Calculations on the (11-20) surface of C1 Ge1 Si2 (P3m1, No. 156) (5.2 Å film) with LDA yield a density of electronic states g(E) within roughly 0.2 eV on either side of the Fermi level of 0.487 states/eV per atom.